| crystal | space group | system | functional | remark | result |
|---|---|---|---|---|---|
| alpha-aluminium oxide | No. 167 | aluminum-site sodium, charge 0, spin 1, about C1 symmetry, nucleus: O with 4 Al at 1.87 to 2.04 Å, 2.17 Å from the atom with the most spin | DD-PBE0 on HSE06 geometries | - | isotropic hyperfine parameter a for ¹⁷O -30.0 MHz; ¹⁷O anisotropic HFCC A_aniso (A∥ = A_iso + 2A_aniso) -24.7 MHz; ¹⁷O quadrupole coupling constant -5.25 MHz; Voronoi spin population of the atom 0.290 electrons |
| baddeleyite (zirconium oxide) | - | zirconium-site osmium, charge -3, spin 1/2, about C1 symmetry, nucleus: O with 1 Os at 2.08 Å and 3 Zr at 2.11 to 2.23 Å, 2.08 Å from the atom with the most spin | PBEsol on HSE06 geometries | this charge is never the stable one | isotropic hyperfine parameter a for ¹⁷O -0.23 MHz; ¹⁷O anisotropic HFCC A_aniso (A∥ = A_iso + 2A_aniso) -3.20 MHz; ¹⁷O quadrupole coupling constant -3.23 MHz; Voronoi spin population of the atom 0.018 electrons |
| baddeleyite-type hafnium dioxide | - | hydrogen interstitial neighboring hafnium-site scandium, charge +1, spin 1/2, about C1 symmetry, nucleus: O with 1 H at 1.84 Å, 2 Hf at 2.05 to 2.18 Å and 1 Sc at 2.11 Å, 2.69 Å from the atom with the most spin | r²SCAN on HSE06 geometries | in a test radical the isotropic part was over 25% off the all-electron value | isotropic hyperfine parameter a for ¹⁷O -19.0 MHz; ¹⁷O anisotropic HFCC A_aniso (A∥ = A_iso + 2A_aniso) -16.0 MHz |
| quartz (silicon dioxide) | No. 154 | silicon-site hafnium neighboring silicon-site hafnium, charge -1, spin 1/2, about C1 symmetry, nucleus: O with 2 Hf at 1.93 to 1.97 Å, 1.97 Å from the atom with the most spin | PBEsol on HSE06 geometries | - | isotropic hyperfine parameter a for ¹⁷O -8.63 MHz; ¹⁷O anisotropic HFCC A_aniso (A∥ = A_iso + 2A_aniso) -10.1 MHz; Voronoi spin population of the atom 0.086 electrons |
| hafnium zirconate | No. 7 | hafnium-site tungsten neighboring hafnium-site silicon, polar orthorhombic phase, Hf and Zr in alternate (001) planes, charge +1, spin 1/2, about C1 symmetry, nucleus: O with 1 W at 2.04 Å, 2 Zr at 2.17 to 2.26 Å and 1 Hf at 2.30 Å, 2.04 Å from the atom with the most spin | PBEsol on HSE06 geometries | - | isotropic hyperfine parameter a for ¹⁷O 1.35 MHz; ¹⁷O anisotropic HFCC A_aniso (A∥ = A_iso + 2A_aniso) -5.08 MHz; ¹⁷O quadrupole coupling constant -1.76 MHz; Voronoi spin population of the atom 0.045 electrons |
| β-Ga2O3 | C2/m | Fe on Ga's site next to Li on Ga's site, charge 0, spin 5/2, on the Ga site with 4 O at a mean 1.84 Å and the Ga site with 6 O at a mean 2.00 Å, about C1 symmetry, nucleus: O with 2 Ga at 1.83 to 1.98 Å and 1 Fe at 1.94 Å, 1.94 Å from the atom with the most spin | r²SCAN on HSE06 geometries | in a test radical the isotropic part was over 25% off the all-electron value | isotropic hyperfine parameter a for ¹⁷O -14.8 MHz; ¹⁷O anisotropic HFCC A_aniso (A∥ = A_iso + 2A_aniso) -1.87 MHz |
| hafnon (hafnium orthosilicate) | - | silicon-site aluminum neighboring silicon-site aluminum, charge -1, spin 1/2, about Cs symmetry, nucleus: O with 1 Al at 1.73 Å and 2 Hf at 2.04 to 2.18 Å, 2.75 Å from the atom with the most spin, mean of 2 alike | PBEsol on HSE06 geometries | this charge is never the stable one | isotropic hyperfine parameter a for ¹⁷O -3.86 MHz; ¹⁷O anisotropic HFCC A_aniso (A∥ = A_iso + 2A_aniso) -11.9 MHz; ¹⁷O quadrupole coupling constant -0.55 MHz; Voronoi spin population of the atom 0.077 electrons |
| rock-salt magnesia | - | magnesium-site cadmium, charge +1, spin 1/2, about D2h symmetry, nucleus: O with 5 Mg at 2.12 to 2.16 Å and 1 Cd at 2.14 Å, with the most spin, mean of 2 alike | r²SCAN on HSE06 geometries | in a test radical the isotropic part was over 25% off the all-electron value | isotropic hyperfine parameter a for ¹⁷O -35.0 MHz; ¹⁷O anisotropic HFCC A_aniso (A∥ = A_iso + 2A_aniso) -32.1 MHz |